Crystal; System; Theory; Remark; E_barrier for interlayer sliding out of AbC AccA stacking [meV per unit cell]; ΔE_slide/A out of AbC AccA stacking [meV/Å^2]; Sliding barrier out of AbC BaaB stacking [meV per unit cell]; τ_max out of AbC AccA stacking [MPa]
an antiparallel bilayer of GaSe-type AlSe on HfSe2 sliding from AbC AccA to AbC BaaB stacking; sites lettered from the bottom, anions in capitals, strained to a common lattice; r²SCAN+rVV10; not checked against measurements; 18.90; 1.556; 7.46; 320